{"formula": "Mg4FeO5", "sg": "I4/m", "xc": "PBEsol+U, of the electrons alone, at long wavelengths", "birefringence Δn": 0.053, "index of refraction (n)": 1.927}
{"formula": "aluminium sulfide (Al2S3)", "sg": "I41/amd, #141", "xc": "r2SCANh", "V/N [Å³ per atom]": 19}